First-principles data

PBEsol predicts that TaNb [Fd-3m] has a phonon-limited resistivity at 300 K of 14 μΩ cm. Measurements on Nb0.5Ta0.5 (alloy, Im-3m) find a resistivity of 16.66 μΩ cm (300 K, drawn wire).
rVV10 predicts that C3IN [P2_1/m] has a theoretical band gap of 2.8 eV.
revTPSS gives NbTi2Ru3 [P4/mmm] a density of states within about 0.2 eV of the Fermi level of 0.575 states/eV per atom.
PBEsol predicts that LaCuIrP2 [I-4m2] has a bulk modulus of 130 GPa.
PET-OMat-S (machine-learned potential) predicts that ZnAgGaSe2S [P1] has a volume of 24 Å³/atom.
MGGAC gives ordered In0.25Al0.75As [P-43m] (uniaxial strain ε = +1.6% along [001]) a theoretical smallest direct gap of 2.271 eV.
B3PW91 predicts that MgHg4STe4 [I-4m2] (-0.75% biaxial strain in the (001) plane) has a theoretical band gap of 0.7 eV.
HSE06 gives WRu2Li [Fm-3m] (on the lattice of WRu2Zn) a theoretical band gap of 0.0 eV.
HSE12s+SOC gives BaAgC2 [P4/mmm] a density of states within about 0.2 eV of the Fermi level of 0.949 states/eV per atom.
HSE12 gives Mn2FeSi3 [Cmmm] a theoretical band gap of 0.0 eV.
r2SCAN predicts that GeSn2 [P3m1] (remark: without LO-TO splitting) has a top optical phonon of 225 cm-1.
mBJ predicts that Ba2CaSe3 [P-3m1] has a hole mass (harmonic mean over directions) of 0.655 m_e.
LAK gives Mn3Co [Pm-3m] (on the lattice of Mn3Ir) a density of states within about 0.2 eV of the Fermi level of 0.469 states/eV per atom, a mean Fermi velocity of 4.798 10⁵ m/s, a spin polarisation near the Fermi level of -40.91 % and a largest spin moment on one atom of 3.967 μB.
r²SCAN+rVV10 gives NbZrSnSe6 [R3] (remark: without LO-TO splitting) a top optical phonon of 242 cm-1.
PET-OMat-S (machine-learned potential) gives Ga2AlAs3 [P3m1] a mean lattice thermal conductivity at 300 K of 29.40 W/(m K), a lattice thermal conductivity across the c axis at 300 K of 31.76 W/(m K), a lattice thermal conductivity along the c axis at 300 K of 24.66 W/(m K) and a mean lattice thermal conductivity at 300 K with a single isotope of each element of 29.80 W/(m K).
r2SCAN predicts that V6PdSi [Pm-3] has a volume of 13 Å³/atom.